DFT results

r2SCAN+rVV10 gives an orthorhombic In$_2$Te$_3$(110) slab [Imm2, orthorhombic] (Te-terminated, with In beneath) an isotropic surface stress f (tensile positive) of 0.0 N/m.
r²SCAN gives an orthorhombic TiRhSi(100) slab [Pnma, orthorhombic] (Ti-terminated, with Rh beneath) an isotropic surface stress f (tensile positive) of -0.4 N/m.
r²SCAN predicts that the (10-1) surface of ScHf3S6 [C2/m] (ending in ScHf3S6 over ScHf3S6) has an isotropic surface stress f (tensile positive) of 1.4 N/m.
r2SCAN+rVV10 gives a monoclinic Zn$_2$P$_2$S$_6$(110) slab [C2/m, monoclinic] (S-terminated, with Zn, S, S and P beneath) an isotropic surface stress f (tensile positive) of 0.2 N/m.
r²SCAN gives a tetragonal Ti$_2$Mo$_2$Ru(101) slab [I4/mmm, tetragonal] (Ti-terminated, with Mo beneath) an isotropic surface stress f (tensile positive) of 2.6 N/m.
r²SCAN predicts that the (01-15) surface of Zr2Al4C5 [R-3m] (ending in Al over 2 C) has an isotropic surface stress f (tensile positive) of 0.9 N/m.
r²SCAN predicts that the (010) surface of ErGa [Cmcm] (ending in Er over Ga) has an isotropic surface stress f (tensile positive) of 1.0 N/m.
r²SCAN gives a tetragonal spinel CuMn$_2$O$_4$(110) slab (terminated by half a plane of Cu, with 2 O beneath) an isotropic surface stress f (tensile positive) of 1.3 N/m.
r²SCAN gives an orthorhombic SrCu$_2$O$_3$(001) slab [Cmmm, orthorhombic] (terminated by half a plane of Sr, with Cu$_2$O$_3$ beneath) an isotropic surface stress f (tensile positive) of -0.2 N/m.
r²SCAN predicts that a tetragonal Ho$_2$Pd$_2$In(100) slab [P4/mbm, tetragonal] (terminated by half a plane of In, with Pd beneath) has an isotropic surface stress f (tensile positive) of 0.7 N/m.
r²SCAN gives a monoclinic SnTa$_2$O$_6$(110) slab [C2/c, monoclinic] (terminated by half a plane of O, with Ta, 2 O, Sn, O, O and O beneath) an isotropic surface stress f (tensile positive) of 0.8 N/m.
r²SCAN gives a rhombohedral Pd$_7$P$_3$(11$\bar{2}$0) slab [R$\bar{3}$, rhombohedral] (terminated by 2 Pd, with P beneath) an isotropic surface stress f (tensile positive) of 1.7 N/m.
r²SCAN gives a monoclinic NaSrBO$_3$(001) slab [P2$_1$/c, monoclinic] (Na-terminated, with O beneath) an isotropic surface stress f (tensile positive) of -0.3 N/m.
r2SCAN+rVV10 gives an orthorhombic Sr$_2$MgBiSb(130) slab [Cmc2$_1$, orthorhombic] (Sr-terminated, with Mg beneath) an isotropic surface stress f (tensile positive) of 0.3 N/m.
r2SCAN+rVV10 gives a monoclinic Tl$_2$CS$_3$(001) slab [C2/c, monoclinic] (S-terminated, with Tl beneath) an isotropic surface stress f (tensile positive) of 0.4 N/m.
r²SCAN gives a hexagonal MgRh$_6$As$_4$(11$\bar{2}$0) slab [P$\bar{6}$m2, hexagonal] (RhAs-terminated, with Rh beneath) an isotropic surface stress f (tensile positive) of 1.7 N/m.